Formula	Space group	Theory	Remark	Result
TlScS2O8	C2/m	r2SCAN shifted to the HSE06 gap	-	index of refraction for b-polarized light (589 nm) 1.68; n(589 nm) at 17° from the a axis 1.68; principal refractive index at 589 nm (axis inclined 21° to c) 1.70
Bi2BaTe4	Cmcm	r2SCAN+rVV10	-	Pugh ratio (K/G) 2.59; longitudinal sound velocity 3.00 km/s; transverse speed of sound 1.52 km/s; average sound velocity 1.70 km/s; T_Debye 152 K; κL,min 0.30 W/(m·K)
SnAlCu2Se4	I-42m	r²SCAN	-	calculated energy gap including spin-orbit interaction 0.00 eV
SZO	Imma	HSE	-	calculated smallest valence-to-conduction band separation at the same k-point 5.28 eV; calculated energy gap including spin-orbit interaction 5.12 eV
RbK2VBr6	R3	r2SCAN+U+rVV10	-	distance to the convex hull 60 meV/atom; crystallographic density Dx 3.31 g/cm³
BiSbTe3	R3m	HSE	-	calculated smallest valence-to-conduction band separation at the same k-point 0.64 eV; calculated energy gap including spin-orbit interaction 0.06 eV; calculated min. direct gap (incl. SOC) 0.14 eV
ZnCuNiV	P4mm	r²SCAN	-	closest Ni–Zn contact distance 2.51 angstrom; closest V–Ni contact distance 2.54 angstrom; closest Cu–Zn contact distance 2.58 angstrom
Ba2GeSe4	Ama2	r2SCAN+rVV10	-	energy separation between the two highest valence bands 0.00 eV
InIrGd	P-62m	r²SCAN	metallic, and in good metals electrons carry most of the heat	Pugh ratio (K/G) 3.15; longitudinal sound velocity 3.73 km/s; transverse speed of sound 1.76 km/s; average sound velocity 1.98 km/s; T_Debye 212 K; κL,min 0.52 W/(m·K)
Mg2Ag4Zn	Cmmm	r²SCAN	-	Re(ε) at 633 nm -16; ε″(633 nm) 7.0
C7H3AgN2O2S	P2_1/c	r2SCAN+rVV10	-	distance to the convex hull 300 meV/atom; cohesive energy 5.26 eV atom⁻¹; crystallographic density Dx 2.69 g/cm³
Zn4Ag3Ti	P4/mmm	r²SCAN	-	G 40.9 GPa; Young's modulus of elasticity 109 GPa; Poisson's coefficient ν 0.33; crystallographic density Dx 8.47 g/cm³; bulk modulus 109 GPa; universal elastic anisotropy index 1.5